{"formula": "bare Pt(111)", "case": "surface Pt atom (bonded to 9 Pt, and to N of the adsorbate; 0.2 Å above the adsorbate-free surface's top heavy atom) beside reacted SiMe3(NHSiMe3) (split into C5H16NSi2 (on Pt) and CH3 (on Pt)), coverage 0.94 per nm²", "xc": "r2SCAN ΔSCF on r2SCAN+rVV10 geometries", "remark": "its lab check passed, but had no case like this; other products may be lower", "Pt 4f7/2 binding energy (referenced to the Fermi level, calibrated to one measured line) [eV]": 71.25, "Pt 4f7/2 binding energy shift relative to the substrate peak [eV]": 0.18, "initial-state part of BE(Pt 4f7/2) − BE(substrate Pt 4f7/2) [eV]": 0.08, "relaxation contribution to the Pt 4f7/2 chemical shift with respect to the substrate peak [eV]": 0.10}